single W adatom on Mo(110) with 0.25 ML Au substituted into the top layer by transition-state theory on r2SCAN+rVV10 (remark: not checked against measurements; the adatom is metastable, as it's lower once it enters or rearranges the surface; the added element's arrangement is assumed) -> single-path hopping rate in the most favorable direction at 25 °C 1.4e-13 s⁻¹, single-path hopping rate in the most favorable direction at 100 °C 1.6e-08 s⁻¹, single-path hopping rate in the most favorable direction at 250 °C 0.0098 s⁻¹, single-path hopping rate in the most favorable direction at 400 °C 16 s⁻¹
a single Bi adatom on bare WC(0001), ending in W by transition-state theory on r2SCAN+rVV10 (remark: this method missed its lab check on barriers) -> single-path hopping rate in the most favorable direction at 25 °C 79000 s⁻¹, single-path hopping rate in the most favorable direction at 100 °C 2.2e+06 s⁻¹, single-path hopping rate in the most favorable direction at 250 °C 9.7e+07 s⁻¹, single-path hopping rate in the most favorable direction at 400 °C 8e+08 s⁻¹
individual tin adatom on the surface of monolayer 1T-ZrS2 by transition-state theory on r2SCAN+rVV10 (remark: this method missed its lab check on barriers; may depend on the cell and k-mesh) -> single-path hopping rate in the most favorable direction at 25 °C 49000 s⁻¹, single-path hopping rate in the most favorable direction at 100 °C 1.7e+06 s⁻¹, single-path hopping rate in the most favorable direction at 250 °C 9.9e+07 s⁻¹, single-path hopping rate in the most favorable direction at 400 °C 9.4e+08 s⁻¹
isolated Ni atom adsorbed on diamond(111) capped by a full monolayer of H, one per top C atom by transition-state theory on rev-vdW-DF2 (remark: the same calculation in r2SCAN+rVV10 missed its lab check on barriers; it has partly or wholly broken a bond of the surface; the prefactor is assumed, and may be tenfold off) -> single-path hopping rate in the most favorable direction at 25 °C 0.0016 s⁻¹, single-path hopping rate in the most favorable direction at 100 °C 2.7 s⁻¹, single-path hopping rate in the most favorable direction at 250 °C 14000 s⁻¹, single-path hopping rate in the most favorable direction at 400 °C 1.8e+06 s⁻¹
single Co adatom on Ta(110) with 0.25 ML Ga substituted into the top layer by transition-state theory on PBEsol with r2SCAN+rVV10's prefactor (remark: not checked against measurements; the added element's arrangement is assumed) -> single-path hopping rate in the most favorable direction at 25 °C 5.5e-05 s⁻¹, single-path hopping rate in the most favorable direction at 100 °C 0.15 s⁻¹, single-path hopping rate in the most favorable direction at 250 °C 1200 s⁻¹, single-path hopping rate in the most favorable direction at 400 °C 180000 s⁻¹
single aluminum adatom on tungsten (110) subjected to 3% in-plane biaxial compression by transition-state theory on PBEsol with r2SCAN+rVV10's prefactor (remark: not checked against measurements) -> single-path hopping rate in the most favorable direction at 25 °C 9400 s⁻¹, single-path hopping rate in the most favorable direction at 100 °C 550000 s⁻¹, single-path hopping rate in the most favorable direction at 250 °C 5.6e+07 s⁻¹, single-path hopping rate in the most favorable direction at 400 °C 7.4e+08 s⁻¹
a single Ni adatom on monolayer 1T-PtSe2 by transition-state theory on HSE06//r2SCAN+rVV10 with r2SCAN+rVV10's prefactor (remark: the same calculation in r2SCAN+rVV10 missed its lab check on barriers) -> single-path hopping rate in the most favorable direction at 25 °C 6.9e+10 s⁻¹, single-path hopping rate in the most favorable direction at 100 °C 1.6e+11 s⁻¹
Sb adatom on Mg(0001) by transition-state theory on RPBE with r2SCAN+rVV10's prefactor (remark: the same calculation in r2SCAN+rVV10 missed its lab check on barriers; only a scale, as the barrier is under 3 kT) -> single-path hopping rate in the most favorable direction at 250 °C 2.2e+11 s⁻¹, single-path hopping rate in the most favorable direction at 400 °C 3.6e+11 s⁻¹
a single Mn adatom on monolayer h-BN by transition-state theory on PBEsol (remark: the same calculation in r2SCAN+rVV10 missed its lab check on barriers; the search for paths was incomplete; the prefactor is assumed, and may be tenfold off; only a scale, as the barrier is under 3 kT) -> single-path hopping rate in the most favorable direction at 25 °C 5.5e+12 s⁻¹, single-path hopping rate in the most favorable direction at 100 °C 7.1e+12 s⁻¹, single-path hopping rate in the most favorable direction at 250 °C 1e+13 s⁻¹, single-path hopping rate in the most favorable direction at 400 °C 1.3e+13 s⁻¹
single Si adatom on clean RuAl(110) by transition-state theory on RPBE with rev-vdW-DF2's prefactor (remark: the same calculation in r2SCAN+rVV10 missed its lab check on barriers) -> single-path hopping rate in the most favorable direction at 25 °C 9.3e-08 s⁻¹, single-path hopping rate in the most favorable direction at 100 °C 0.00099 s⁻¹, single-path hopping rate in the most favorable direction at 250 °C 39 s⁻¹, single-path hopping rate in the most favorable direction at 400 °C 14000 s⁻¹
a single Au adatom on Ti(0001) under 3% of biaxial tension by transition-state theory on RPBE with PBEsol's prefactor (remark: not checked against measurements) -> single-path hopping rate in the most favorable direction at 25 °C 2.1e+10 s⁻¹, single-path hopping rate in the most favorable direction at 100 °C 5e+10 s⁻¹
a single Mg adatom on bare NiAl(110) by transition-state theory on RPBE with r2SCAN+rVV10's prefactor (remark: the same calculation in r2SCAN+rVV10 missed its lab check on barriers) -> single-path hopping rate in the most favorable direction at 25 °C 7.9e+08 s⁻¹, single-path hopping rate in the most favorable direction at 100 °C 5.4e+09 s⁻¹, single-path hopping rate in the most favorable direction at 250 °C 4.8e+10 s⁻¹, single-path hopping rate in the most favorable direction at 400 °C 1.6e+11 s⁻¹
a single Ni adatom on monolayer WS2 by transition-state theory on r2SCAN+rVV10 (remark: this method missed its lab check on barriers) -> single-path hopping rate in the most favorable direction at 25 °C 0.00018 s⁻¹, single-path hopping rate in the most favorable direction at 100 °C 0.37 s⁻¹, single-path hopping rate in the most favorable direction at 250 °C 2200 s⁻¹, single-path hopping rate in the most favorable direction at 400 °C 280000 s⁻¹
S adatom on Rh(100) by transition-state theory on RPBE with r2SCAN+rVV10's prefactor (remark: the same calculation in r2SCAN+rVV10 missed its lab check on barriers) -> single-path hopping rate in the most favorable direction at 25 °C 3.6e-05 s⁻¹, single-path hopping rate in the most favorable direction at 100 °C 0.098 s⁻¹, single-path hopping rate in the most favorable direction at 250 °C 820 s⁻¹, single-path hopping rate in the most favorable direction at 400 °C 120000 s⁻¹
single iridium adatom on silver (111) subjected to 1.5% in-plane biaxial compression by transition-state theory on RPBE with r2SCAN+rVV10's prefactor (remark: not checked against measurements; functionals disagree on its spin; only a scale, as the barrier is under 3 kT) -> single-path hopping rate in the most favorable direction at 25 °C 1.1e+11 s⁻¹, single-path hopping rate in the most favorable direction at 100 °C 1.9e+11 s⁻¹, single-path hopping rate in the most favorable direction at 250 °C 3.6e+11 s⁻¹, single-path hopping rate in the most favorable direction at 400 °C 5e+11 s⁻¹
Pt adatom on V(110) by transition-state theory on r2SCAN+rVV10 with PBEsol's prefactor (remark: this method missed its lab check on barriers; the slab's magnetism may be an artefact) -> single-path hopping rate in the most favorable direction at 25 °C 8800 s⁻¹, single-path hopping rate in the most favorable direction at 100 °C 390000 s⁻¹, single-path hopping rate in the most favorable direction at 250 °C 2.9e+07 s⁻¹, single-path hopping rate in the most favorable direction at 400 °C 3.2e+08 s⁻¹
single Pd adatom on clean ZrN(100) by transition-state theory on rev-vdW-DF2 with r2SCAN+rVV10's prefactor (remark: the same calculation in r2SCAN+rVV10 missed its lab check on barriers; the program warned about an electronic state) -> single-path hopping rate in the most favorable direction at 25 °C 2.7e+09 s⁻¹, single-path hopping rate in the most favorable direction at 100 °C 8.8e+09 s⁻¹, single-path hopping rate in the most favorable direction at 250 °C 3.4e+10 s⁻¹
single Zn adatom on clean tetragonal W2N(001) (β-Mo2N structure) by transition-state theory on r2SCAN+rVV10 with rev-vdW-DF2's prefactor (remark: this method missed its lab check on barriers; the slab's magnetism may be an artefact; the surface is metastable, as it has a lower form) -> single-path hopping rate in the most favorable direction at 25 °C 0.22 s⁻¹, single-path hopping rate in the most favorable direction at 100 °C 140 s⁻¹, single-path hopping rate in the most favorable direction at 250 °C 230000 s⁻¹, single-path hopping rate in the most favorable direction at 400 °C 1.4e+07 s⁻¹
single Co adatom on Ru(0001) with 0.25 ML Ge substituted into the top layer by transition-state theory on RPBE with PBEsol's prefactor (remark: not checked against measurements; the added element's arrangement is assumed) -> single-path hopping rate in the most favorable direction at 25 °C 1.4e+08 s⁻¹, single-path hopping rate in the most favorable direction at 100 °C 1e+09 s⁻¹, single-path hopping rate in the most favorable direction at 250 °C 1.1e+10 s⁻¹, single-path hopping rate in the most favorable direction at 400 °C 3.8e+10 s⁻¹
single chromium atom supported on bare m-ZrO2(-111) by transition-state theory on HSE06//r2SCAN+rVV10 with r2SCAN+rVV10's prefactor (remark: the same calculation in r2SCAN+rVV10 missed its lab check on barriers; assumes that the spin changes freely along the path) -> single-path hopping rate in the most favorable direction at 25 °C 1900 s⁻¹, single-path hopping rate in the most favorable direction at 100 °C 220000 s⁻¹, single-path hopping rate in the most favorable direction at 250 °C 5.3e+07 s⁻¹, single-path hopping rate in the most favorable direction at 400 °C 1.1e+09 s⁻¹
isolated Mo adatom on monolayer WSe2 under 1.5% biaxial tensile strain by transition-state theory on rev-vdW-DF2 with r2SCAN+rVV10's prefactor (remark: the same calculation in r2SCAN+rVV10 missed its lab check on barriers; a closer site of lower spin may have been missed; only a scale, as the barrier is under 3 kT) -> single-path hopping rate in the most favorable direction at 250 °C 9.3e+10 s⁻¹, single-path hopping rate in the most favorable direction at 400 °C 1.8e+11 s⁻¹
single H adatom on monolayer MoTe2 by transition-state theory on PBEsol with r2SCAN+rVV10's prefactor (remark: the same calculation in r2SCAN+rVV10 missed its lab check on barriers; the program warned about an electronic state) -> single-path hopping rate in the most favorable direction at 25 °C 5e-07 s⁻¹, single-path hopping rate in the most favorable direction at 100 °C 0.0041 s⁻¹, single-path hopping rate in the most favorable direction at 250 °C 120 s⁻¹, single-path hopping rate in the most favorable direction at 400 °C 35000 s⁻¹
a single Na adatom on monolayer MoS2 by transition-state theory on r2SCAN+rVV10 (remark: this method missed its lab check on barriers; may depend on the cell and k-mesh; only a scale, as the barrier is under 3 kT) -> single-path hopping rate in the most favorable direction at 250 °C 2.5e+11 s⁻¹, single-path hopping rate in the most favorable direction at 400 °C 4.2e+11 s⁻¹
a single Sb adatom on Zn(0001) by transition-state theory on r2SCAN+rVV10 (remark: this method missed its lab check on barriers; only a scale, as the barrier is under 3 kT) -> single-path hopping rate in the most favorable direction at 250 °C 1.2e+11 s⁻¹, single-path hopping rate in the most favorable direction at 400 °C 2.3e+11 s⁻¹
single tungsten adatom on aluminum (111) subjected to 1.5% in-plane biaxial compression by transition-state theory on r2SCAN+rVV10 (remark: not checked against measurements; the adatom is metastable, as it's lower once it enters or rearranges the surface; the prefactor is assumed, and may be tenfold off) -> single-path hopping rate in the most favorable direction at 25 °C 5.6e+10 s⁻¹, single-path hopping rate in the most favorable direction at 100 °C 1.8e+11 s⁻¹
a single Pt adatom on Pd(100) by transition-state theory on RPBE with PBEsol's prefactor (remark: the same calculation in r2SCAN+rVV10 missed its lab check on barriers; the slab's magnetism may be an artefact) -> single-path hopping rate in the most favorable direction at 25 °C 0.00067 s⁻¹, single-path hopping rate in the most favorable direction at 100 °C 0.88 s⁻¹, single-path hopping rate in the most favorable direction at 250 °C 3200 s⁻¹, single-path hopping rate in the most favorable direction at 400 °C 300000 s⁻¹
single S adatom on clean AlN(10-10) by transition-state theory on r2SCAN+rVV10 (remark: this method missed its lab check on barriers) -> single-path hopping rate in the most favorable direction at 25 °C 5.1e-12 s⁻¹, single-path hopping rate in the most favorable direction at 100 °C 4.1e-07 s⁻¹, single-path hopping rate in the most favorable direction at 250 °C 0.16 s⁻¹, single-path hopping rate in the most favorable direction at 400 °C 210 s⁻¹
Si adatom on Zr(0001) by transition-state theory on PBEsol (remark: the same calculation in r2SCAN+rVV10 missed its lab check on barriers) -> single-path hopping rate in the most favorable direction at 25 °C 5e+09 s⁻¹, single-path hopping rate in the most favorable direction at 100 °C 2.1e+10 s⁻¹, single-path hopping rate in the most favorable direction at 250 °C 1.1e+11 s⁻¹, single-path hopping rate in the most favorable direction at 400 °C 2.6e+11 s⁻¹
Ir adatom on Nb(100) by transition-state theory on RPBE with r2SCAN+rVV10's prefactor (remark: the same calculation in r2SCAN+rVV10 missed its lab check on barriers) -> single-path hopping rate in the most favorable direction at 25 °C 3.3e-19 s⁻¹, single-path hopping rate in the most favorable direction at 100 °C 5.2e-13 s⁻¹, single-path hopping rate in the most favorable direction at 250 °C 6.2e-06 s⁻¹, single-path hopping rate in the most favorable direction at 400 °C 0.051 s⁻¹
single Pb adatom on clean TaC(100) by transition-state theory on RPBE with r2SCAN+rVV10's prefactor (remark: the same calculation in r2SCAN+rVV10 missed its lab check on barriers) -> single-path hopping rate in the most favorable direction at 25 °C 41000 s⁻¹, single-path hopping rate in the most favorable direction at 100 °C 1.2e+06 s⁻¹, single-path hopping rate in the most favorable direction at 250 °C 5.6e+07 s⁻¹, single-path hopping rate in the most favorable direction at 400 °C 4.7e+08 s⁻¹
adsorbed Mo monomer on a pseudomorphic Ru double layer on Pt(111) by transition-state theory on RPBE with r2SCAN+rVV10's prefactor (remark: not checked against measurements; the added element's arrangement is assumed) -> single-path hopping rate in the most favorable direction at 25 °C 510 s⁻¹, single-path hopping rate in the most favorable direction at 100 °C 48000 s⁻¹, single-path hopping rate in the most favorable direction at 250 °C 8.8e+06 s⁻¹, single-path hopping rate in the most favorable direction at 400 °C 1.6e+08 s⁻¹
a single Au adatom on monolayer 1T-HfS2 by transition-state theory on rev-vdW-DF2 with r2SCAN+rVV10's prefactor (remark: the same calculation in r2SCAN+rVV10 missed its lab check on barriers) -> single-path hopping rate in the most favorable direction at 25 °C 2.3e+10 s⁻¹, single-path hopping rate in the most favorable direction at 100 °C 6.2e+10 s⁻¹